DFT results

DFT-HSE06 predicts that MgScCuZn [#215] (remark: doubtful: it includes the strain energy of another functional's geometry) has an E − E(F-43m ordering) of 52.42 meV atom⁻¹.